First-principles data

| formula | case | functional | highest Hirshfeld spin population on one lone H on the central Al | Hirshfeld spin population on the acetonitrile ligand |
|---|---|---|---|---|
| gaseous AlH3(NCMe)⁺ | doublet, cation of: (acetonitrile)trihydridoaluminium | ωB97X-D3(BJ) | 0.32 | 0.02 |